Crystal, Space group, Functional, Theoretical VBM–CBM gap [eV]
RbIr2As2, I4/mmm, LDA, 0.00